With r2SCAN molecular dynamics, we obtain for the recoil ejection of SiH from the surface of bare p(2×2) buckled-dimer (100) surface of silicon modified by adding 1.7 hydrogen atoms per square nanometer (9.505 eV of recoil energy imparted along the outward normal to the entire SiH moiety, attached via 3 Si–Si bonds with its Si lying 1.38 Å beneath the topmost atom, 1.18 nm² simulation cell, 0 K, single run) a restoring force on SiH at 74.69 fs of 0.46 eV/Å, a restoring force on SiH at 94.27 fs of 0.12 eV/Å, a restoring force on SiH at 114.07 fs of 0.03 eV/Å and a restoring force on SiH at 131.67 fs of 0.03 eV/Å.